SrMg$_{2}$InGe [I4mm, No. 107], lead replacing magnesium, 1 out of 10 by MACE-MPA-0 (machine-learned potential) -> ΔE$_{sub}$ 0.55 eV
iron distannide [Fmmm, No. 69], arsenic replacing iron, 1 out of 12 by PBEsol -> ΔE$_{sub}$ 1.84 eV
Ca$_{2}$Rh$_{4}$AlSi$_{3}$ [C222, No. 21], arsenic replacing silicon (4-fold site), 1 out of 9 by MACE-MPA-0 (machine-learned potential) -> ΔE$_{sub}$ 0.32 eV
A15 Ti$_{3}$Au, manganese replacing titanium, 1 out of 24 by SOGGA (remark: doubtful: it includes the strain energy of another functional's geometry) -> ΔE$_{sub}$ 0.55 eV